crystal; system; method; remark; transition level above valence band of amorphous La2O3 (0/-2) [eV]
interstitial-type O defect near the boundary of non-crystalline La₂O₃ on non-crystalline SiO₂; 2.0 Å into the amorphous SiO2 from interface 1, bonded to 1 La + 1 O + 1 Si at charge 0, bonded to 2 Si at charge -2; HISS; "one site in one model; includes a wider rearrangement of the stack; not converged with the cell's size; the same calculation in HSE06 missed its lab check"; 1.36